First-principles data

Q: What does PET-OMat-S (machine-learned potential) give for KBaAgVSe4 (I-4, #82) (remark: without LO-TO splitting)?
A: The top optical phonon is 312 cm-1.

Task: estimate the DFT-PBEsol result for SnTiSi2O7 (C2, #5) (in the SnZrSi2O7 lattice) (remark: without LO-TO splitting).
Answer: top optical phonon 927 cm-1

Task: estimate the DFT-r2SCAN result for CaMg5Bi4 (P-3m1) (remark: without LO-TO splitting).
Answer: top optical phonon 240 cm-1

Q: What does DFT-HSE06 give for CaPbScIn (F-43m, #216) (remark: without LO-TO splitting)?
A: The top optical phonon is 176 cm-1.

Q: What does PET-OMat-S+D3(BJ) (machine-learned potential) give for magnesium germanium diarsenide (I-42d, #122) (3 GPa) (remark: without LO-TO splitting)?
A: The top optical phonon is 319 cm-1.

Q: What does PET-MAD-S 1.6+D3(BJ) (machine-learned potential) give for ScInS2 (R-3m) (remark: without LO-TO splitting)?
A: The top optical phonon is 312 cm-1.

Task: estimate the DFT (LDA) result for ScInS3 (P21/m, #11) (remark: without LO-TO splitting).
Answer: top optical phonon 389 cm-1

Task: estimate the DFT-r2SCAN result for ordered AlP0.75As0.25 (P-4m2, #115) (+1.6% uniaxial deformation along [100]) (remark: without LO-TO splitting).
Answer: top optical phonon 463 cm-1

Q: What does DFT-HSE06 give for SrPbCdO2ICl (Cm, #8) (remark: without LO-TO splitting)?
A: The top optical phonon is 510 cm-1.

Q: What does PET-OMat-S (machine-learned potential) give for Ti6Nb2VZn3 (Cmmm) (+2.4% biaxial strain in the (001) plane) (remark: without LO-TO splitting)?
A: The top optical phonon is 235 cm-1.

Task: estimate the PET-MAD-S 1.6 (machine-learned potential) result for Au2Mg3 (R-3m, #166) (remark: without LO-TO splitting).
Answer: top optical phonon 266 cm-1

Q: What does DFT-r2SCAN give for strontium metasilicate (Pm-3m, #221) (-1.6% uniaxial deformation along [110]) (remark: without LO-TO splitting)?
A: The top optical phonon is 668 cm-1.

Q: What does DFT-r2SCAN give for BaTaBiO6 (P312, #149) (remark: without LO-TO splitting)?
A: The top optical phonon is 709 cm-1.

Task: estimate the DFT-r2SCAN result for SrCaS4 (P2/c) (remark: without LO-TO splitting).
Answer: top optical phonon 465 cm-1

Q: What does DFT-HSE06 give for pyrite-type zinc dioxide (remark: without LO-TO splitting)?
A: The top optical phonon is 972 cm-1.

Q: What does DFT (LDA) give for GaBrI2 (C2/m, #12) (4.5 GPa) (remark: without LO-TO splitting)?
A: The top optical phonon is 297 cm-1.

Task: estimate the DFT-PBEsol result for MgPbSn4Se6 (P2/m, #10) (applied [001]–[010] shear of +3.6%) (remark: without LO-TO splitting).
Answer: top optical phonon 209 cm-1

Task: estimate the DFT-r2SCAN result for KBaBi (F-43m, #216) (remark: without LO-TO splitting).
Answer: top optical phonon 111 cm-1

Task: estimate the PET-OMat-S (machine-learned potential) result for Nb2Cr3Mo (R-3m, #166) (remark: without LO-TO splitting).
Answer: top optical phonon 377 cm-1

Task: estimate the DFT-PBEsol result for NaLi2SeCl (I4mm, #107) (remark: without LO-TO splitting).
Answer: top optical phonon 413 cm-1

Task: estimate the DFT-r2SCAN result for Rh3Ir (Pm-3m, #221) (-3% uniaxial deformation along [001]) (remark: without LO-TO splitting).
Answer: top optical phonon 241 cm-1

Q: What does DFT-r2SCAN give for LiIn2BiI6 (R3) (remark: without LO-TO splitting)?
A: The top optical phonon is 165 cm-1.

Q: What does AM05 give for MgHfPd2 (Fm-3m, #225) (ε_biax = +3% in the (111) plane) (remark: without LO-TO splitting)?
A: The top optical phonon is 286 cm-1.

Q: What does Stillinger-Weber (force field) give for CdHg5S4Te2 (P3m1, #156) (+1% uniaxial deformation along [11-20]) (remark: without LO-TO splitting)?
A: The top optical phonon is 355 cm-1.